{"compound": "vitreous GeS2", "system": "reaction S-S + CH3OH → S-OCH3 + H-S of one molecule with one S-S bond, one bond chosen as typical (2.05 Å), attacked S coordinated by 1 S and 1 Ge, leaving S by 1 S and 1 Ge, angle to the bond 93°", "method": "transition-state theory on r²SCAN+rVV10", "remark": "not checked against measurements; a learned potential made the glass; may be several orders of magnitude too high; the highest of 2 saddles; no tunnelling or back reaction", "log10 of the rate constant in s⁻¹ from the pre-reaction complex at 25 °C": -27.3, "log10 of the number of reactions per bond per second at 25 °C when equilibrated with the gas at 1 bar": -31.3}